Computed values

compound; system; functional; remark; result
adsorbate-free Mo(110) surface; ordered monolayer of the phosphonic acid C8H19O3P (R-PO(OH)2 → RPO3H* + ½ H2, R = octyl), molecular coverage 3.58 nm⁻², 1 per periodic cell; r²SCAN+rVV10 on rev-vdW-DF2 geometries; "this kind of calculation missed its lab check; such changes were mostly too negative"; change in work function on coating -1.90 eV
adsorbate-free Cu(100) surface; ordered monolayer of the thiol C10H5F17S (R-SH → RS* + ½ H2, R = 1H,1H,2H,2H-perfluorodecyl), molecular coverage 2.25 nm⁻², 1 per periodic cell; optB88-vdW on rev-vdW-DF2 geometries; "this kind of calculation missed its lab check; without the metal adatoms that real thiolates bind; such changes were mostly too negative; noisy by about 0.05 eV"; change in work function on coating -0.85 eV
clean (101) facet of anatase-phase TiO2; ordered monolayer of the phosphonic acid C11H25O4P (R-PO(OH)2 → RPO3H* + H*, R = 11-hydroxyundecyl, H* on a surface anion), molecular coverage 5.17 nm⁻², 2 per periodic cell; optB88-vdW on rev-vdW-DF2 geometries; "this kind of calculation missed its lab check; such changes were mostly too negative; protons moved, so the layer isn't quite the equation's product"; change in work function on coating (the step in the vacuum level, with no band bending) -0.80 eV
(0001) plane of low quartz (α-SiO2) with a silanol number of 9.7 OH/nm² (all geminal); ordered monolayer of the aminosilane C22H49NSi (O-H* + R-SiMe2(NMe2) → O-SiMe2R* + HNMe2, R = octadecyl), molecular coverage 2.44 nm⁻², 2 per periodic cell; rev-vdW-DF2; "this kind of calculation missed its lab check; such changes were mostly too negative"; change in work function on coating (the step in the vacuum level, with no band bending) -0.97 eV
bare TiN(100) surface; ordered monolayer of the carboxylic acid C7H6O2 (R-COOH → RCOO* + ½ H2, R = phenyl), molecular coverage 3.2 nm⁻², 2 per periodic cell; rev-vdW-DF2; "this kind of calculation missed its lab check; such changes were mostly too negative"; change in work function on coating -0.12 eV
adsorbate-free monoclinic WO3(001) surface; ordered monolayer of the phosphonic acid C2H7O3P (R-PO(OH)2 → RPO3H* + H*, R = ethyl, H* on a surface anion), molecular coverage 3.69 nm⁻², 2 per periodic cell; r²SCAN+rVV10 on rev-vdW-DF2 geometries; "this kind of calculation missed its lab check; such changes were mostly too negative; protons moved, so the layer isn't quite the equation's product"; change in work function on coating (the step in the vacuum level, with no band bending) -1.83 eV
adsorbate-free Ru(0001) surface; ordered monolayer of the sulfonic acid C12H26O3S (R-SO3H → RSO3* + ½ H2, R = dodecyl), molecular coverage 3.17 nm⁻², 1 per periodic cell; BEEF-vdW on rev-vdW-DF2 geometries; "this kind of calculation missed its lab check; such changes were mostly too negative"; change in work function on coating -2.29 eV
H-terminated Si(111) (one H per surface Si atom); ordered monolayer of the alkyne C14H26 (Si-H* + R-C≡CH → Si-CH=CHR*, R = dodecyl), molecular coverage 3.13 nm⁻², 2 per periodic cell; optB88-vdW on rev-vdW-DF2 geometries; "this kind of calculation missed its lab check; such changes were mostly too negative"; change in work function on coating (the step in the vacuum level, with no band bending) -0.85 eV
clean (0001) facet of α-phase Al2O3; ordered monolayer of the thiol C2H6S (R-SH → RS* + H*, R = ethyl, H* on a surface anion), molecular coverage 2.56 nm⁻², 1 per periodic cell; optB88-vdW on rev-vdW-DF2 geometries; "this kind of calculation missed its lab check; such changes were mostly too negative"; change in work function on coating (the step in the vacuum level, with no band bending) 1.28 eV
adsorbate-free W(110) surface; ordered monolayer of the carboxylic acid C12H24O3 (R-COOH → RCOO* + ½ H2, R = 11-hydroxyundecyl), molecular coverage 4.72 nm⁻², 1 per periodic cell; optB88-vdW on rev-vdW-DF2 geometries; "this kind of calculation missed its lab check; such changes were mostly too negative; noisy by about 0.05 eV"; change in work function on coating -1.74 eV
bare GaN(10-10) surface; ordered monolayer of the thiol C18H38S (R-SH → RS* + H*, R = octadecyl, H* on a surface anion), molecular coverage 3.04 nm⁻², 1 per periodic cell; rev-vdW-DF2; "this kind of calculation missed its lab check; such changes were mostly too negative"; change in work function on coating (the step in the vacuum level, with no band bending) -0.22 eV
adsorbate-free Ir(111) surface; ordered monolayer of the phosphonic acid C12H27O3P (R-PO(OH)2 → RPO3H* + ½ H2, R = dodecyl), molecular coverage 4.49 nm⁻², 2 per periodic cell; rev-vdW-DF2; "this kind of calculation missed its lab check; such changes were mostly too negative"; change in work function on coating -2.67 eV
adsorbate-free monoclinic HfO2(001) surface; ordered monolayer of the thiol C18H38S (R-SH → RS* + H*, R = octadecyl, H* on a surface anion), molecular coverage 2.53 nm⁻², 2 per periodic cell; rev-vdW-DF2; "this kind of calculation missed its lab check; such changes were mostly too negative; includes a rearrangement of the surface"; change in work function on coating (the step in the vacuum level, with no band bending) -0.63 eV
adsorbate-free Co(0001) surface; ordered monolayer of the alkyne C6H10 (R-C≡CH → RCC* + ½ H2, R = butyl), molecular coverage 3.81 nm⁻², 1 per periodic cell; optB88-vdW on rev-vdW-DF2 geometries; "this kind of calculation missed its lab check; such changes were mostly too negative; noisy by about 0.05 eV"; change in work function on coating -1.12 eV
bare Cu2O(111); ordered monolayer of the phosphonic acid C6H6F9O3P (R-PO(OH)2 → RPO3H* + H*, R = 1H,1H,2H,2H-perfluorohexyl, H* on a surface anion), 3.23 molecules per nm², 1 per cell; rev-vdW-DF2; "this kind of calculation missed its lab check; such changes were mostly too negative; a non-stoichiometric surface may be more stable; includes a rearrangement of the surface"; change in work function on coating (the step in the vacuum level, with no band bending) 0.61 eV
adsorbate-free Ag(111) surface; ordered monolayer of the thiol C4H10S (R-SH → RS* + ½ H2, R = butyl), molecular coverage 5.56 nm⁻², 2 per periodic cell; r²SCAN+rVV10 on rev-vdW-DF2 geometries; "this kind of calculation missed its lab check; without the metal adatoms that real thiolates bind; such changes were mostly too negative"; change in work function on coating -0.86 eV
bare wurtzite ZnO(10-10); ordered monolayer of the phosphonic acid C7H9O3P (R-PO(OH)2 → RPO3H* + H*, R = benzyl, H* on a surface anion), molecular coverage 2.98 nm⁻², 1 per periodic cell; rev-vdW-DF2; "this kind of calculation missed its lab check; such changes were mostly too negative"; change in work function on coating (the step in the vacuum level, with no band bending) -0.33 eV
β-Si3N4(0001) with surface densities of 6.0 nm⁻² for OH and 6.0 nm⁻² for NH; ordered monolayer of the silanetriol C11H26O3Si (O-H* + R-Si(OH)3 → O-Si(OH)2R* + H2O, R = undecyl), molecular coverage 4 nm⁻², 2 per periodic cell; optB88-vdW on rev-vdW-DF2 geometries; "this kind of calculation missed its lab check; such changes were mostly too negative; the silanes aren't cross-linked"; change in work function on coating (the step in the vacuum level, with no band bending) -1.65 eV